Al₂Ag₂Y [P4/nmm, #129], (110) surface plane, film thickness 8.5 Å
functional: DFT-LDA
density of states within about 0.2 eV of the Fermi energy: 0.632 states/eV per atom

Sb₄Te₃SeBr₄ [P3m1, #156]
functional: r2SCAN+D3(BJ)
average volume per atom: 32 Å³ per atom

Rh3Cu [R-3m], (11-20) surface, 6.7 Å film
functional: BEEF-vdW
workfunction: 4.8 eV

AgPt₂Mn [P4/mmm, #123], neutral antisite Pt on the Ag sublattice, 32-atom host supercell, chemical potentials taken from the elemental phases
functional: MACE-MPA-0 (machine-learned potential)
defect formation enthalpy ΔHf: 0.1 eV

CsB3H8 [Cmcm], neutral Cs vacancy, 72-atom cell
functional: GGA-PBEsol
cell spin magnetic moment: 0.987 μB
maximum spin magnetic moment on a single atom: 0.033 μB

In₃PtMg₁₂ [P4/mmm, #123], Hg at the In position (site 2 of 2), substituted fraction x = 1/6
functional: r2SCAN meta-GGA
substitution energy E_sub: -0.2 eV

wolframite-type NbScO₄, (010) surface plane, film thickness 17.0 Å
functional: HSE06 hybrid DFT
average distance from each atom to its closest neighbor: 1.919 Å
film thickness t from the outermost nuclear positions: 15.72 Å
separation of the closest pair of atoms: 1.839 Å

Cu₃SrSi₂ [P6₃/mmc, #194], (101̄0) surface plane, film thickness 3.5 Å
functional: vdW-DF-cx
density of states within about 0.2 eV of the Fermi energy: 0.242 states/eV per atom

ScBi2AlO6 [P21/c], Si substituting for Bi, 1 in 8
functional: MACE-MPA-0 (machine-learned potential)
substitution energy E_sub: -2.6 eV

CrMoAs₃P [Cm, #8]
functional: DFT-LDA
density of states within about 0.4 eV of the Fermi energy: 0.462 states/eV per atom

ZnCd₂NAs [P2₁/m, #11]
functional: r2SCAN meta-GGA
density of states within about 0.4 eV of the Fermi energy: 0.148 states/eV per atom

AlGa₃N₃As [Cm, #8], Zn at the Al position (site 1 of 2), substituted fraction x = 1/4
functional: GGA-PBEsol
remark: doubtful: it relaxed to a cell whose proportions differ from the given one's by over 8%
substitution energy E_sub: 1.5 eV

Fr2TeCl6 [Fm-3m]
functional: HSE06 hybrid DFT
computed electronic band gap: 3.6 eV

Hf2Ge [I4/mcm], (101) surface, 10.2 Å film
functional: DFT-LDA
workfunction: 3.8 eV

Ti5Ru3 [P4/mmm], (110) surface, 10.8 Å film
functional: HISS
workfunction: 4.5 eV

MoNa₂Cl₂F₄ [C2/m, #12]
functional: r2SCAN meta-GGA
magnetic moment per atom: 0.2 Bohr magnetons per atom

CrMoAsP₃ [Cm, #8]
functional: DFT-LDA
remark: doubtful: it includes the strain energy of another functional's geometry
formation enthalpy: -0.4 eV atom⁻¹

MgTe₂ [Pnnm, #58], (010) surface plane, film thickness 14.1 Å
functional: r2SCAN meta-GGA
computed electronic band gap: 1.0 eV

Ag₃RuSc₄ [P4/mmm, #123]
functional: GGA-PBEsol
C33: 124.1 GPa
C44: 47.96 GPa
isotropic Poisson ratio (VRH): 0.332
polycrystalline P-wave velocity: 4.776 km/s
transverse wave speed cT in a polycrystalline solid: 2.397 km/s
θD from the mean sound velocity: 303.0 K

SnTi₂ [I4/mmm, #139]
functional: BEEF-vdW
formation enthalpy: -0.3 eV atom⁻¹

BiZnSrSb [I4/mmm, #139]
functional: PET-OMat-S (machine-learned potential)
Hill-averaged shear modulus GH: 19.24 GPa
polycrystalline Young's modulus (Hill): 49.35 GPa
C11: 72.54 GPa
C12: 31.74 GPa
C13: 25.88 GPa
C33: 42.82 GPa

Zn₂SrBaO₄ [Amm2, #38]
functional: mBJ
remark: doubtful
reciprocal of the direction-averaged inverse hole effective mass: 1.998 m0

Rb4KNaSb2 [P-6m2], Sn substituting for Sb (next to 3 K and 8 Rb), 1 in 8
functional: HSEsol
cell spin magnetic moment: 1 μB
maximum spin magnetic moment on a single atom: 0.539 μB

Cu₂Sb₂Se₅ [C2/m, #12], freestanding sheet, 2L
functional: r2SCAN+D3(BJ)
density of states within about 0.2 eV of the Fermi energy: 0.537 states/eV per atom

Cu₄La₂CaSi₄ [Immm, #71], neutral vacant La site, 33-atom host supercell, chemical potentials taken from the elemental phases
functional: HSE06 hybrid DFT
remark: doubtful: it includes the strain energy of another functional's geometry
defect formation enthalpy ΔHf: 4.9 eV

PtHfSi [Pnma, #62], Zr at the Hf position, substituted fraction x = 1/8
functional: HISS
computed energy of the lowest unoccupied state relative to the highest occupied state: 0.000 eV

PdPt₂Fe₆Mn₃ [Pmm2, #25], Al at the Pt position (next to 6 Fe, 6 Mn, 1 Pd and 1 Pt), substituted fraction x = 1/4
functional: MGGAC
density of states within about 0.4 eV of the Fermi energy: 0.658 states/eV per atom
spin polarization near the Fermi level: -55.97 %
cell spin magnetic moment: 58.83 μB
maximum spin magnetic moment on a single atom: 3.847 μB

Ba3Ga2Si2 [Immm], neutral Ar interstitial, 35-atom cell
functional: HSE06 hybrid DFT
density of states within about 0.4 eV of the Fermi energy: 0.296 states/eV per atom

AlMo₅Nb₆ [Immm, #71], (001) surface plane, film thickness 20.3 Å
functional: GGA-PBEsol
workfunction: 4.8 eV

Zn₃CdSe₂Te₂ [P3m1, #156]
functional: GGA-PBEsol
B0: 52 GPa

MgCdSSe [Pm], (010) surface, 14.6 Å film
functional: HSE12
remark: doubtful: it includes the strain energy of another functional's geometry
specific surface energy: 0.5 J/m²

NbHf₃S₈ [P3̄m1, #164]
functional: HSE06+D3(BJ)
density of states within about 0.4 eV of the Fermi energy: 0.165 states/eV per atom